DFT results

[r2SCAN+rVV10] hydroxylated anatase TiO2(001), with 4.7 terminal OH per nm², Cl atom (in Cl2HOTi; bonded to Ti; one of 2 alike) of the adsorbed product of the step O-TiCl3* + H2O → O-TiCl2(OH)* + HCl (earlier: TiCl4 binds at O-H and loses Cl as HCl), coverage 0.78 per nm² (remark: the real surface's full reconstruction is left out; the product may have lower forms): bond length Cl-Ti = 2.21 Å, height above the adsorbate-free surface's top heavy atom = 2.0 Å